Hf₂ZrNbS₈ in Pm, neutral sulfur vacancy (site 1 of 8), 24-atom supercell / HSE06+D3(BJ) / density of states within about 0.4 eV of the Fermi level: 0.285 states/eV per atom
Zr₂TiN₂(010) in C2/m, film thickness 9.2 Å / HISS (remark: doubtful: it includes the strain energy of another functional's geometry) / surface energy: 1.79 J/m²
C15 LaFe2 in Fd-3m, neutral Fe vacancy, 24-atom cell / r²SCAN / density of states within about 0.4 eV of the Fermi level: 0.951 states/eV per atom / spin polarisation near the Fermi level: -34.38 % / net spin moment of the cell: 31.47 μB / largest spin moment on one atom: 2.668 μB
BaCoS₂O₈ in C2/m, neutral interstitial helium atom, 36-atom supercell / vdW-DF2 / net spin moment of the cell: 9 μB / largest spin moment on one atom: 2.639 μB
Hf₃Ge₂ in P4/mbm, palladium at the germanium position, substituted fraction x = 1/12 / vdW-DF2 / density of states within about 0.4 eV of the Fermi level: 0.733 states/eV per atom
In₅Al₃As₈ in Cm, neutral arsenic vacancy (site 7 of 8), 32-atom supercell / r²SCAN / mean outward shift of the defect site's first shell of neighbours: -0.188 Å / largest shift of a host atom: 0.684 Å
Al₂Si₂O₇(010) in P2₁/c, film thickness 14.0 Å / SevenNet-l3i5 (machine-learned potential) / surface energy: 1.04 J/m²
CuZrP₂(100) in P4/nmm, film thickness 3.6 Å / MS-B86bl (remark: doubtful) / density of states within about 0.2 eV of the Fermi level: 0.507 states/eV per atom